Simulation summary

β-silicon nitride, complex of Ge at the Si position and a N vacancy defect, on the N site with 3 Si neighbours at a mean 1.74 Å, net spin 1 μB at charge -2 and 0 μB at charge -3, in a metastable form at charge -2 by r²SCAN (remark: it has rearranged away from the named sites; from an extrapolated curve; such barriers missed their lab check, and real ones can be far lower) → classical barrier for hole capture at charge state -3 (configuration-coordinate diagram) 1.78 eV